We ran PBE+U on the cadmium nickel oxide CdNi3O4 (P1) and found that its V/N is 11 Å3/atom.
When the titanium tin hafnium oxide TiSn2HfO8 (P-1) is calculated with LDA+U, the V/N is 12 Å3/atom.
When B6AsSb5 (P3m1) is calculated with DFT (LDA), the V/N is 17 Å3/atom.
We ran DFT (r2SCAN) on CaH2GeO4 (I-42d) (at 6 GPa) and found that its V/N is 10 Å3/atom.
We ran PBE+U on the lithium nickel iridium oxide Li3NiIrO5 (P-1) and found that its V/N is 9 Å3/atom.
We ran MACE-MPA-0+D3(BJ) (machine-learned potential) on the magnesium tin zinc oxide MgSnZn2O4 (P-42m) and found that its V/N is 14 Å3/atom.
We ran DFT (PBEsol) on LiAlNb2O6 (Pmm2) and found that its V/N is 11 Å3/atom.
We ran MACE-MPA-0 (machine-learned potential) on SnSi3O8 (Immm) and found that its V/N is 9 Å3/atom.
We ran PET-OMAD-S (machine-learned potential) on the tin lead germanide SnPbGe2 (R3m) and found that its V/N is 30 Å3/atom.
We ran DFT (PBEsol) on Sn5Se4Te (C2/m) (at 0.5 GPa) and found that its V/N is 27 Å3/atom.
When the tantalum niobium carbide TaNbC2 (R-3m) (+2.4% biaxial strain in the (0001) plane) is calculated with PET-OMAD-S (machine-learned potential), the V/N is 11 Å3/atom.
We ran PET-OMat-S (machine-learned potential) on the tin carbide Sn7C (P-43m) (-3% biaxial strain in the (001) plane) and found that its V/N is 30 Å3/atom.